GaCrS3 (space group Pnma, #62)
functional: HSE06
calculated energy gap: 2.84 eV